DFT results

r²SCAN+rVV10 run on bare Si0.5Ge0.5(100), with buckled dimers (p(2×2)), surface Si atom (bonded to 3 Ge, and to O of the adsorbate; 4.4 Å below the adsorbate-free surface's top heavy atom) beside reacted O3 (split into 3 × O (on Si)), coverage 0.82 per nm² (remark: one random arrangement of the alloy; other products may be lower) finished: min. Si-Ge bond distance = 2.36 Å, longest Si–Ge bond = 2.42 Å, length of the Si-O bond to the adsorbed species = 1.64 Å